DFT results

formula  method  remark  mean effective mass of electrons [m0]
amorphous indium-aluminum-zinc oxide with a cation ratio of In:Al:Zn = 3:1:2  TASK  a learned potential made the glass; not checked against measurements  0.295
amorphous InGaO_x with In/Ga = 1/5 (atomic ratio)  HSE  a learned potential made the glass; not checked against measurements  0.289
amorphous InGaO_x with In/Ga = 1/2 (atomic ratio)  HSE  a learned potential made the glass; not checked against measurements  0.270